Simulation summary

| Formula | Space group | System | Theory | Remark | Result |
|---|---|---|---|---|---|
| AlGa4In2Sb7 | Imm2, #44 | Sb-site Sn (next to 1 Ga and 3 In), 1 in every 14 substituted | r2SCAN+SOC | - | calculated highest occupied to lowest unoccupied eigenvalue gap 0.000 eV |
| BGa3In4Sb8 | P3m1, #156 | - | PET-OMAD-S (machine-learned potential) | - | bulk modulus B 47 GPa |
| BaIn4P4Sr3 | I4mm, #107 | - | DFT (PBEsol) | - | density ρ 4.733 g/cm3; average nearest-neighbor distance 2.662 Å; cell parameter a 6.132 Å; unit-cell parameter c 18.35 Å; average nearest-neighbor distance around Sr (CN = 5) 3.066 Å; average nearest-neighbor distance around Ba (CN = 5) 3.076 Å |
| pyroxene-type iron metagermanate | - | (001) slab, 5.0-Å-thick slab | DFT (PBEsol) | - | surface energy γ 0.87 J/m2 |
| C3Hf5Sn2 | C2/m, #12 | neutral Hf vacancy (site 3 of 3), 30-atom cell, chemical potentials of the pure elements | PET-OMAD-S (machine-learned potential) | - | defect formation energy 4.70 eV |
| Ca2MgS3 | P-3m1, #164 | - | r2SCAN meta-GGA | - | calculated min. direct gap 3.806 eV |
| Ag3CuIn | Pnma, #62 | (100) slab, 7.0-Å-thick slab | PET-OMAD-S (machine-learned potential) | - | surface energy γ 1.21 J/m2 |
| CaYIr | F-43m | (110) surface, 7.1 Å film | N12-SX | doubtful: the gap is so narrow that the bands may be crossed or inverted | calculated electronic band gap 0.04 eV |